At the DFT-r2SCAN level, FeCo7 (Immm) shows a local magnetic moment on Fe of 2.99 μB. According to r²SCAN+U+rVV10, Cs2MnCl5 (I4mm, #107) has a local magnetic moment on Mn of 3.72 μB.